According to DFT (r2SCAN), InBiS₂ (010) (C2/m, No. 12) (film thickness 3.7 Å) has a mean distance to the nearest neighbour of 2.537 Å, a distance between the film's outermost nuclei of 2.508 Å and a shortest distance between two atoms of 2.444 Å.